DFT results

cubic intermetallic CrRh3 (space group Pm-3m), Mo_Cr, on 1 of 8 sublattice sites
functional: DFT (r2SCAN)
ΔE_sub: -0.4 eV